DFT results

Calculations on Cl on S's site with added H near the interface of amorphous HfO2 on monolayer MoS2 (distance to interface 1 = 1.3 Å, in 1L-MoS2) with HSE06+D3(BJ) (remark: one site in one model; this method missed its lab check) yield an isotropic Mo-95 hyperfine coupling of the atom with the most spin (charge state +1) of 74.0 MHz.